one He atom on free-standing monolayer 1H-WS2 with a vacancy of one W and three of its S neighbours (cut from the upper face), transition-state structure for through-plane transport; HSE06-D3(BJ) on r²SCAN+rVV10 geometries (remark: the defect has reconstructed, with an atom moved to another site); calculated gap between the filled and empty levels at Γ (in a periodic sheet of 77 atoms): 0.81 eV
one O guest atom on free-standing monolayer 1H-MoS2 with a top-and-bottom pair of V_S (closest possible), in its as-landed position; r²SCAN+rVV10; calculated gap between the filled and empty levels at Γ (in a periodic sheet of 79 atoms): 1.28 eV